Calculated properties

- InBiTa$_{2}$O$_{8}$ [P-1], -0.8% biaxial strain in the (001) plane: HSE06 volume 12.6 Å³ per atom